- (110) VW2Ge3Si3 surface (I4mm), film thickness 9.1 Å: WC (remark: doubtful: it includes the strain energy of another functional's geometry) surface formation energy 2.21 J m⁻²
- SrPdIn (P-62m), (10-10) surface, 6.5 Å film: DFT (r2SCAN) surface formation energy 0.76 J m⁻²